Computed values

compound & case & functional & remark & ¹⁷O C_Q [MHz] \\
\hline
a-InGaZnO4 & O atom (bonded to 2 In and 1 Ga; 2.59 Å from the defect) at interstitial H (charge -1; as a hydroxyl; nearest metals Zn at 2.4 Å, Ga at 2.6 Å, In at 2.6 Å, In at 2.9 Å and Zn at 3.2 Å) & LAK on r2SCAN geometries & such values missed their lab check; a learned potential made the glass; it may ionize in a larger cell; metals trap two of the electrons, and in HSE06 such forms are almost never as stable as charge +1; includes a lasting rearrangement of the glass & 2.47 \\